First-principles data

When AlZn2Rh4Mg (P4/mmm, No. 123) is calculated with r²SCAN, the mean Bader charge (Mg) is 1.60 e, the mean Bader charge (Rh) is -1.09 e, the mean Bader charge (Zn) is 0.39 e and the mean Bader charge (Al) is 2.00 e.

When Ca4In2N (I41/amd) is calculated with r²SCAN, the mean Bader charge (Ca) is 1.33 e, the mean Bader charge (In) is -1.62 e and the mean Bader charge (N) is -2.07 e.

When MnHg3Br8 (R-3m, No. 166) is calculated with r²SCAN+U+rVV10, the mean Bader charge (Hg) is 0.77 e, the mean Bader charge (Mn) is 1.36 e and the mean Bader charge (Br) is -0.46 e.

We ran r²SCAN+rVV10 on Sn3Se (Pmm2) and found that its mean Bader charge (Sn) is 0.30 e and its mean Bader charge (Se) is -0.89 e.

We ran r²SCAN on AlMgRbS3 (Cmcm, No. 63) and found that its mean Bader charge (Rb) is 0.84 e, its mean Bader charge (Mg) is 1.71 e, its mean Bader charge (Al) is 2.34 e and its mean Bader charge (S) is -1.63 e.

When Ga2ZnAuLa (I-4m2, No. 119) is calculated with r²SCAN, the mean Bader charge (La) is 1.54 e, the mean Bader charge (Au) is -1.09 e, the mean Bader charge (Zn) is -0.04 e and the mean Bader charge (Ga) is -0.20 e.

We ran r²SCAN on WMg2B6 (P6/mmm, No. 191) and found that its mean Bader charge (Mg) is 1.69 e, its mean Bader charge (W) is 1.10 e and its mean Bader charge (B) is -0.75 e.

When MnBiLiF6 (P-31c, No. 163) is calculated with r²SCAN+U, the mean Bader charge (Li) is 0.92 e, the mean Bader charge (Bi) is 2.28 e, the mean Bader charge (Mn) is 1.65 e and the mean Bader charge (F) is -0.81 e.

We ran r²SCAN on SnGa5In6 (C2/m, No. 12) and found that its mean Bader charge (In) is 0.17 e, its mean Bader charge (Ga) is -0.18 e and its mean Bader charge (Sn) is -0.09 e.

When InZn2Rh5Y2 (P4/mbm, No. 127) is calculated with r²SCAN, the mean Bader charge (Y) is 1.74 e, the mean Bader charge (Rh) is -0.82 e, the mean Bader charge (Zn) is 0.07 e and the mean Bader charge (In) is 0.48 e.

We ran r²SCAN+rVV10 on C14H8ClCuN5O4 (Cc, No. 9) and found that its mean Bader charge (Cu) is 1.23 e, its mean Bader charge (C) is 0.41 e, its mean Bader charge (O) is -1.06 e, its mean Bader charge (N) is -1.40 e, its mean Bader charge (H) is 0.12 e and its mean Bader charge (Cl) is 3.30 e.

When RbGeNbS5 (P-1, No. 2) is calculated with r²SCAN+rVV10, the mean Bader charge (Rb) is 0.85 e, the mean Bader charge (Ge) is 1.41 e, the mean Bader charge (Nb) is 2.04 e and the mean Bader charge (S) is -0.86 e.

We ran r²SCAN on GaCo3Mg2 (P6_3/mmc, No. 194) and found that its mean Bader charge (Mg) is 1.58 e, its mean Bader charge (Co) is -0.87 e and its mean Bader charge (Ga) is -0.56 e.

When Ac3LaCs4Te8 (R-3m, No. 166) is calculated with r²SCAN+rVV10, the mean Bader charge (Cs) is 0.76 e, the mean Bader charge (La) is 1.78 e, the mean Bader charge (Ac) is 1.92 e and the mean Bader charge (Te) is -1.33 e.

When Ba21Al40 (P31m) is calculated with r²SCAN, the mean Bader charge (Ba) is 1.06 e and the mean Bader charge (Al) is -0.56 e.

When TlMo3Te3 (P63/m) is calculated with r²SCAN+rVV10, the mean Bader charge (Tl) is 0.52 e, the mean Bader charge (Mo) is 0.47 e and the mean Bader charge (Te) is -0.64 e.